DFT results

At the PBEsol on HSE06 geometries level, the vacancy–La complex (VO–LaHf) in hafnium oxide (HfO2) (space group Pca2_1) (charge 0, spin 1/2, on the O site with 3 Hf at a mean 2.10 Å, about C1 symmetry, nucleus: Hf with 7 O at 2.02 to 2.26 Å, 3.5 Å from the atom with the most spin) (remark: hardly checked against measurements for such a metal; the electron may be partly the host's own; the orbital term is left out, and may be large; the isotropic part lacks core polarization) shows a ¹⁷⁷Hf Fermi contact hyperfine interaction of 26.0 MHz and a dipolar ¹⁷⁷Hf hyperfine coupling constant T (A∥ = a_iso + 2T) of 0.78 MHz. At the PBEsol on HSE06 geometries level, Hf on Si's site next to interstitial Cu in α-quartz SiO2 (space group P3221) (charge +2, spin 1/2, about C1 symmetry, nucleus: Hf with 4 O at 1.88 to 2.02 Å, part of the defect, 2.97 Å from the atom with the most spin) (remark: hardly checked against measurements for such a metal; the isotropic part lacks core polarization) shows a ¹⁷⁷Hf Fermi contact hyperfine interaction of -8.43 MHz and a dipolar ¹⁷⁷Hf hyperfine coupling constant T (A∥ = a_iso + 2T) of 0.69 MHz.